| Crystal | Symmetry | Case | Method | Remark | Result |
|---|---|---|---|---|---|
| amorphous HfO2 with 6.7×10¹⁴ OH/cm² | - | reaction O-H* + Hf(MeCp)2Me2 → O-Hf(MeCp)2Me* + CH4 (Hf(MeCp)2Me2 = dimethylbis(methylcyclopentadienyl)hafnium), 1.19 nm² supercell, gas pressure 10 Pa | transition-state theory on optB88-vdW//r²SCAN+rVV10 | r2SCAN+rVV10 missed its lab check on sticking probabilities; a higher saddle may lie on the way; an approximate top, which may be no true saddle; one patch of a glass that a learned potential made | log10 of the reverse rate constant in s⁻¹ (250 °C) -11.5; log10 of the reaction probability per collision (250 °C) -1.8 |
| wurtzite ZnO | P63mc | Cu on Zn's site next to a vacancy of Zn, charge -1, spin 1, about Cs symmetry, nucleus: Cu with 4 O at 1.82 to 1.93 Å, part of the defect and with the most spin | PBEsol on HSE06 geometries | - | net spin on the atom (in its Voronoi cell) 0.778 electrons |
| the aqueous cleavage of the Si-Si bond of SiH-Si at a corner of a ten-atom cage cut from silicon and capped with H, as on a (111) face (a cluster model of silicon) by F⁻ | - | 3 further explicit waters, etchant at 1 mol/L, associative path | ωB97M-V/C-PCM//B3LYP-D4 | this method missed its lab check; no saddle was found, so a constrained structure stands in for it | Gibbs energy of the second transition state relative to the separated reactants (Si-Si breaks, 25 °C) 98.7 kJ/mol; Gibbs energy of the third transition state relative to the separated reactants (Si-O forms, 25 °C) 99.4 kJ/mol |
| gallium dangling bond back-bonded to three nitrogen atoms near the interface of Si3N4 on polar GaN faces | - | d = 0.6 Å into GaN, interface 1: Ga-polar GaN(0001)/Si3N4 | HISS | one site in one model; the defect moves or rebonds away from this site; the same calculation in HSE06 failed its lab check on Si and SiC | transition level above valence band of GaN (+1/-1) 2.90 eV |
| solid Hf(mmp)2(OtBu)2 | - | molecular crystal, space group P212121, 4 formula units per primitive cell, an ordered model of a disordered crystal | rev-vdW-DF2 | this method missed its lab check on differences between like compounds; this functional's sublimation energies depend on the pseudopotentials | static sublimation energy (no vibrations) 130.7 kJ/mol; sublimation enthalpy at 298 K (estimated as the static energy minus 2RT) 125.7 kJ/mol; energy to separate the crystal into unrelaxed molecules 141.0 kJ/mol; energy change of a free molecule on relaxing from its shape in the crystal -10.3 kJ/mol |
| amorphous Ga-Zn mixed oxide with a molar Ga-to-Zn ratio of 1:1 | - | O atom (bonded to 4 Zn; 3.24 Å from the defect) at an O vacancy holding two H (charge 0; as two H on metals; the missing O was bonded to 2 Ga and 1 Zn; nearest metals Ga at 1.8 Å, Zn at 1.9 Å, Ga at 2.2 Å, Zn at 3.2 Å and Ga at 3.2 Å) | r2SCAN meta-GGA | not checked against measurements; a learned potential made the glass; with the core hole its sign may differ | initial-state O 1s binding-energy shift (relative to its element's mean in the defect-free film) -0.09 eV; initial-state O 1s binding-energy shift (relative to the same atom without the defect) -0.05 eV |
| reaction of RhF6 with HI to form RhF5I and HF in the gas phase | - | - | ωB97M-V//ωB97X-D3(BJ) | this method missed its lab check on transition metals' reaction enthalpies; spin-contaminated; a ground state's spin is unsure | reaction enthalpy at 298 K -192.3 kJ/mol; Gibbs energy of reaction at 100 °C and 1 bar -200.2 kJ/mol; Gibbs energy of reaction at 200 °C and 1 bar -201.9 kJ/mol; Gibbs energy of reaction at 300 °C and 1 bar -203.6 kJ/mol; Gibbs energy of reaction at 400 °C and 1 bar -205.2 kJ/mol |
| one tantalum atom on an unsupported 1H-WS2 monolayer with a pair of sulfur vacancies stacked directly above one another in the two faces | - | as adsorbed | r²SCAN+rVV10 | - | Bader charge of Ta 0.87 e; Hirshfeld moment of Ta 0.06 μB; net spin moment 1 μB; shortest Ta-W distance 2.52 Å; shortest Ta-S distance 2.65 Å |
| beta-Si3N4 | P63/m | interstitial O, net spin 1 μB at charge -1 and 0 μB at charge -2 | r²SCAN + one-dimensional multiphonon theory with HSE06 coupling | one charge is never the lowest (negative U); the carrier changes its orbital on the way; one vibration describes it poorly; depends on where the coupling is taken; such values missed their lab check badly, and real capture can be far faster | direct multiphonon capture cross-section at 300 K (electron capture at charge -1) 1.7e-22 cm² |
| α-cristobalite SiO2(101) with 4.9 single silanols per nm² | - | C atom (in C5H7HfO2; bonded to H, 2 C and Hf; one of 5 alike) of the adsorbed product of the step O-Hf(C5H5)(NMe2)(OH)* + H2O → O-Hf(C5H5)(OH)2* + HNMe2 (earlier: HfCp(NMe2)3 binds at O-H and loses NMe2 as HNMe2, then H2O replaces the grafted group's NMe2 with OH, releasing HNMe2), coverage 0.61 per nm² | PBEsol ΔSCF on r²SCAN+rVV10 geometries | not checked against measurements; the product may have lower forms | core-level C 1s binding-energy shift (relative to C bonded to H, 2 C and Hf in gaseous HfCp(NMe2)3) 0.59 eV |
| a-InGaZnO4 with OH coverage of 6.9 nm⁻² | - | surface Ga atom (bonded to 4 O, and to Cl of the adsorbate; 1.0 Å below the adsorbate-free surface's top heavy atom) beside the adsorbed product of the step O-H* + HfCl4 → O-HfCl3* + HCl, adsorbate coverage of 0.86 per nm² | HSE06 ΔSCF on r²SCAN+rVV10 geometries | its lab check passed, but had no case like this; one small patch, and a learned potential made the glass; the surface is metastable, as it has a lower form; the product may have lower forms | core-level Ga 2p3/2 binding-energy shift (relative to the substrate's own line) 0.91 eV |
| Ru(0001) + (2×2)-O_hcp at θ = 1/4 | - | full inhibitor layer of aniline (bound by aniline → C6H6N* + ½ H2), surface cell area 1.76 nm², 4.0 molecules nm⁻² | RPBE//r²SCAN+rVV10 | r2SCAN+rVV10 missed its lab check on layers' densities and losses | mean reaction energy per molecule 0.66 eV; reaction energy of putting back the most weakly held molecule 1.17 eV |
| CHCHCHC* dissociation to CCHCHC* + H* at the (0001) surface of cobalt | - | - | harmonic transition-state theory on optB88-vdW//rev-vdW-DF2 | the same calculation in rev-vdW-DF2 missed its lab check on barriers | log10 of the forward rate constant in s⁻¹ (200 °C) 9.5; log10 of the forward rate constant in s⁻¹ (300 °C) 10.2; log10 of the forward rate constant in s⁻¹ (400 °C) 10.7; log10 of the backward rate constant in s⁻¹ (300 °C, per site at unit coverages) 8.9 |
| cleavage of the Si–N bond of the silicon nitride cluster model Si(NH2)3-NHSi(NH2)3 by HF in aqueous solution | - | plus 3 explicit H2O, etchant conc. 1 M, proceeding associatively | ωB97M-V/SMD//B3LYP-D4 | this method missed its lab check | Gibbs energy of the fourth transition state relative to the separated reactants (Si-N breaks, 25 °C) -20.4 kJ/mol; Gibbs energy of the product complex relative to the separated reactants (25 °C) -78.5 kJ/mol |
| third transition state in the aqueous cleavage of the Ge-O bond of Ge(OH)3-OH by HF with H3O⁺ | - | 3 further explicit waters, etchant at 1 mol/L, its parts already together, associative path; at this point: Ge-O breaks | B3LYP-D4/C-PCM | - | Ge-O distance (bond to the leaving group) 2.838 Å; magnitude of the imaginary frequency 102 cm-1 |
| HfSiO4 glass | - | one Ne atom, transition state at the bottleneck of one cell, in a ring of 2 Hf, 3 Si and 5 O atoms, centered 2.26 Å from the nearest atom of the unperturbed glass, shortest contact Ne–O 2.47 Å | r²SCAN+rVV10 | a learned potential made the glass; the top is approximate, as no saddle converged | harmonic wavenumber of the guest with the glass held still (highest mode) 270 cm-1; harmonic wavenumber of the guest with the glass held still (2nd highest mode) 210 cm-1 |
| wurtzite GaN | P63mc | B on Ga's site next to F on N's site, charge +2, atom: N with 1 B at 1.52 Å and 3 Ga at 2.03 to 2.04 Å, 1.5 Å from the defect | HSE06 ΔSCF on r²SCAN geometries | such values missed their lab check | core-level N 1s binding-energy shift (relative to the perfect crystal) 1.27 eV |
| TiO2 in the rutile structure with Mg on 1 of the Ti sites and 1 O site left vacant in 8 formula units | - | most stable configuration found, (110)-oriented film coherently strained on MoO2, P1 symmetry, axes of the ideal rutile cell with a ≤ b, monodomain, 0 K, fixed strain | r²SCAN+rVV10 with PBEsol's Born charges and ε∞ | this method missed its lab check; for one orientation of the dopants; the cell is polar, so this may be a frozen ferroelectric's response; undoped rutile TiO2 comes out much too soft | lowest principal static permittivity 36.0; middle principal static permittivity 37.1; highest principal static permittivity 53.5 |
| surface reaction TiNI3* + H* ⟶ TiNI2* + HI* on the N/Ti-terminated TiN(100) slab | - | - | rev-vdW-DF2 | - | Ti-I distance in the transition state (breaking bond) 3.23 Å; I-H distance in the transition state (forming bond) 1.79 Å; magnitude of the transition state's imaginary frequency (rigid slab) 265 cm-1; net Bader charge on the adsorbate in the transition state -0.89 e; zero-point correction to the forward barrier -0.07 eV |
| beta-tungsten monoboride | Cmcm, no. 63 | r2SCAN-optimized geometry with lattice parameters c < a < b | r2SCAN meta-GGA | - | ballistic conductance per area (across the (111) plane) 1.05 ×10¹⁵ S/m² |
| CHNH2(ads) → CNH2(ads) + H(ads) on Si-terminated IrSi(011) (axes b < a < c) | - | - | RPBE//rev-vdW-DF2 | not checked against measurements | reaction energy (each species adsorbed separately) 0.11 eV |
| 1T-SnS2 monolayer, free-standing, with adjacent upper-face and lower-face S vacancies at minimum separation and one Y atom | - | - | r²SCAN+rVV10 | this method missed its lab check | binding energy (at its deepest site, against the free atom, positive if bound) 7.83 eV; energy relative to the free atom (at the transition state for passing through) -5.21 eV; energy relative to bulk Y (at its deepest site) -3.50 eV; energy relative to bulk Y (at the transition state for passing through) -0.87 eV; energy relative to an adatom on the pristine sheet (at its deepest site) -1.93 eV; energy relative to an adatom on the pristine sheet (at the transition state for passing through) 0.70 eV |
| AbA CaC configuration of single-layer WSSe atop single-layer WSe2 with the Se face of the Se-W-S sandwich in contact | - | site order bottom to top, uppercase = anion, coherently strained layers | HSE06-D3(BJ) on r²SCAN+rVV10 geometries | not checked against measurements | electrostatic potential step (vacuum above minus below) -694.5 mV |
| clean Ge(001)-2×1 | - | reaction PH3(g) → PH2* + H* (dissociative adsorption; PH2 goes to the Si atom and H to the Ge atom) at the two atoms of one dimer (bare Ge and bare Si), 2.56 nm² cell | HSE06-D3(BJ)//r²SCAN+rVV10 | not checked against measurements | adsorption energy before reaction (negative if bound) -1.33 eV; reaction energy (from the separated reactants to the product) -1.91 eV |